First-principles data

At the r²SCAN level, N on O's site next to a vacancy of O in rutile SnO2 (space group P42/mnm) (charge +1, Cs but nearly C2v symmetry) shows a ⟨d(N–Sn)⟩ over 2 Sn neighbors of the defect N of 1.979 Å and a net integrated spin magnetization of 0 Bohr magnetons.